Crystal & Case & Functional & Remark & Result \\
\hline
amorphous In-Ga-Zn oxide (In:Ga:Zn = 3:2:1) & O atom (bonded to 1 In and 2 Ga; 3.52 Å from the defect) at interstitial H (charge -1; as H on metal; nearest metals Zn at 1.7 Å, In at 2.0 Å, Ga at 3.0 Å, In at 3.3 Å and Zn at 3.4 Å) & LAK on r2SCAN geometries & such values missed their lab check; a learned potential made the glass; usually not the lowest form at this charge; includes a lasting rearrangement of the glass & ¹⁷O NMR quadrupolar coupling parameter C_Q 4.35 MHz \\
In$_2$O$_3$ with an amorphous structure & O atom (bonded to 4 In; 2.61 Å from the defect) at interstitial H (charge -1; as H on metal; nearest metals In at 2.1 Å, In at 2.2 Å, In at 2.4 Å, In at 2.5 Å and In at 3.2 Å) & r2SCAN meta-GGA & such values missed their lab check; a learned potential made the glass; usually not the lowest form at this charge; includes a lasting rearrangement of the glass & ¹⁷O NMR quadrupolar coupling parameter C_Q -2.38 MHz; asymmetry η$_Q$ of the quadrupole coupling tensor 0.37 \\
amorphous InGaZnO_x (In/Ga/Zn molar ratio 1/3/6) & O atom (bonded to 2 Ga and 1 Zn at 1.82 to 2.02 Å), defect-free, quenched sample 8 & r2SCAN meta-GGA & such values missed their lab check; a learned potential made the glass & ¹⁷O NMR quadrupolar coupling parameter C_Q 5.78 MHz; asymmetry η$_Q$ of the quadrupole coupling tensor 0.55 \\
amorphous InGaZnO_x (In/Ga/Zn molar ratio 1/4/1) & O atom (neighbours Ga at 1.84 Å (which has 4 O), Ga at 1.87 Å (4 O), Ga at 1.88 Å (4 O); 2.55 Å from the defect) at an O vacancy (charge 0; the missing O was bonded to 3 Ga; nearest metals Ga at 1.4 Å, Ga at 1.7 Å, Ga at 2.4 Å, Ga at 3.5 Å and In at 3.6 Å) & r2SCAN meta-GGA & such values missed their lab check; a learned potential made the glass & ¹⁷O NMR quadrupolar coupling parameter C_Q 5.53 MHz; asymmetry η$_Q$ of the quadrupole coupling tensor 0.28 \\
amorphous InGaZnO_x (In/Ga/Zn molar ratio 2/3/1) & O atom (bonded to 3 In; 2.97 Å from the defect) at an O vacancy holding one H (charge -1; as H on metal; the missing O was bonded to 2 In, 1 Ga and 1 Zn; nearest metals In at 1.7 Å, Zn at 2.2 Å, Ga at 2.3 Å, In at 3.1 Å and Ga at 3.4 Å) & r2SCAN meta-GGA & such values missed their lab check; a learned potential made the glass; it may ionize in a larger cell; metals trap two of the electrons, and in HSE06 such forms are almost never as stable as charge +1 & ¹⁷O NMR quadrupolar coupling parameter C_Q 4.63 MHz; asymmetry η$_Q$ of the quadrupole coupling tensor 0.26 \\
a-In-Zn-O (cation ratio In:Zn = 1:5) & O atom (bonded to 1 In and 3 Zn; 2.67 Å from the defect) at interstitial H (charge -1; as H on metal; nearest metals Zn at 1.6 Å, Zn at 1.7 Å, Zn at 2.4 Å, Zn at 2.5 Å and In at 3.1 Å) & LAK on r2SCAN geometries & such values missed their lab check; a learned potential made the glass; usually not the lowest form at this charge & ¹⁷O NMR quadrupolar coupling parameter C_Q 2.70 MHz \\
a-In-Ga-O (cation ratio In:Ga = 2:1) & O atom (bonded to 4 In; 3.71 Å from the defect) at an O vacancy (charge +2; the missing O was bonded to 2 In and 1 Ga; nearest metals Ga at 1.9 Å, In at 2.5 Å, In at 2.8 Å, In at 3.2 Å and In at 3.6 Å) & LAK on r2SCAN geometries & such values missed their lab check; a learned potential made the glass; includes a lasting rearrangement of the glass & ¹⁷O NMR quadrupolar coupling parameter C_Q 2.23 MHz \\
a-In-Ga-O (cation ratio In:Ga = 1:1) & O atom (bonded to 2 In and 1 Ga; to 2 In and 2 Ga without the defect; 2.73 Å from the defect) at an O vacancy with one H 3.4 Å away (charge -1; as H on metal; the missing O was bonded to 3 In and 1 Ga; the metals nearest to the vacant site are In at 1.5 Å, In at 2.0 Å, Ga at 2.2 Å, In at 3.3 Å and Ga at 3.6 Å) & r2SCAN meta-GGA & such values missed their lab check; a learned potential made the glass; metals trap two of the electrons, and in HSE06 such forms are almost never as stable as charge +1 & ¹⁷O NMR quadrupolar coupling parameter C_Q 4.53 MHz; asymmetry η$_Q$ of the quadrupole coupling tensor 0.56 \\
Ga$_2$O$_3$ with an amorphous structure & O atom (bonded to 3 Ga; 3.09 Å from the defect) at an O vacancy (charge +2; the missing O was bonded to 4 Ga; nearest metals Ga at 2.1 Å, Ga at 2.1 Å, Ga at 2.3 Å, Ga at 2.4 Å and Ga at 3.1 Å) & r2SCAN meta-GGA & such values missed their lab check; a learned potential made the glass & ¹⁷O NMR quadrupolar coupling parameter C_Q 6.90 MHz; asymmetry η$_Q$ of the quadrupole coupling tensor 0.48 \\
a-Ga-Zn-O (cation ratio Ga:Zn = 2:1) & O atom (bonded to 2 Ga and 1 Zn; 3.34 Å from the defect) at an O vacancy with one H 2.5 Å away (charge -1; as H on metal; the missing O was bonded to 2 Ga and 2 Zn; the metals nearest to the vacant site are Zn at 1.6 Å, Ga at 2.1 Å, Ga at 2.2 Å, Zn at 2.4 Å and Ga at 3.6 Å) & LAK on r2SCAN geometries & such values missed their lab check; a learned potential made the glass; metals trap two of the electrons & ¹⁷O NMR quadrupolar coupling parameter C_Q 5.45 MHz \\
a-In-Zn-O (cation ratio In:Zn = 1:3) & O atom (bonded to 2 In and 2 Zn; 3.88 Å from the defect) at an O vacancy holding one H (charge -1; as H on metal; the missing O was bonded to 1 In and 3 Zn; nearest metals In at 1.7 Å, Zn at 1.9 Å, Zn at 2.0 Å, Zn at 2.2 Å and Zn at 3.1 Å) & HSE06 on r2SCAN geometries & such values missed their lab check; a learned potential made the glass; it may ionize in a larger cell; metals trap two of the electrons, and in HSE06 such forms are almost never as stable as charge +1 & ¹⁷O NMR quadrupolar coupling parameter C_Q -2.24 MHz \\
a-Ga-Zn-O (cation ratio Ga:Zn = 5:1) & O atom (bonded to 2 Ga and 1 Zn; 3.67 Å from the defect) at interstitial H (charge -1; as H on metal; nearest metals Ga at 1.6 Å, Ga at 2.3 Å, Ga at 2.8 Å, Ga at 2.9 Å and Zn at 3.0 Å) & r2SCAN meta-GGA & such values missed their lab check; a learned potential made the glass; usually not the lowest form at this charge & ¹⁷O NMR quadrupolar coupling parameter C_Q 5.15 MHz; asymmetry η$_Q$ of the quadrupole coupling tensor 0.86 \\